Q: What does r2SCAN+rVV10 give for a Zn atom (in C2H5Zn; bonded to C, and to 3 Rh of the surface) of the adsorbed product of the step ZnEt2 → ZnEt* + Et* on bare Rh(111) surface (coverage 1.01 per nm²) (remark: the product may have lower forms)?
A: The internuclear distance of the zinc-carbon bond is 1.96 angstrom, the shortest Zn–Rh bond length to the surface is 2.54 angstrom, the largest Zn(adsorbate)–Rh(surface) bond distance is 2.59 angstrom and the height h above the top non-H atom of the adsorbate-free slab is 2.1 angstrom.

Q: What does r2SCAN+rVV10 give for a Zn atom (bonded to 2 C, and to 2 Al and 2 Ru of the surface) of intact adsorbed ZnEt2 on clean (110) surface of RuAl (coverage 1.00 per nm²) (remark: at best metastable, as a reacted form is lower)?
A: The internuclear distance of the zinc-carbon bond is 2.01 angstrom, the shortest Zn–Al bond length to the surface is 2.57 angstrom, the largest Zn(adsorbate)–Al(surface) bond distance is 2.59 angstrom, the shortest Zn–Ru bond length to the surface is 2.64 angstrom, the largest Zn(adsorbate)–Ru(surface) bond distance is 2.65 angstrom and the height h above the top non-H atom of the adsorbate-free slab is 1.9 angstrom.

Task: estimate the r2SCAN+rVV10 result for a Zn atom (in C2H5Zn; bonded to C, and to 2 O of the surface) of the adsorbed product of the step O-H* + ZnEt2 → O-ZnEt* + C2H6 on ZnO(0001) (wurtzite, hydroxylated, 5.6 bridging OH/nm²) (coverage 0.92 per nm²) (remark: the slab has an unscreened polarization field; the product may have lower forms).
Answer: internuclear distance of the zinc-carbon bond 1.96 angstrom, shortest Zn–O bond length to the surface 1.87 angstrom, largest Zn(adsorbate)–O(surface) bond distance 2.02 angstrom and height h above the top non-H atom of the adsorbate-free slab 1.2 angstrom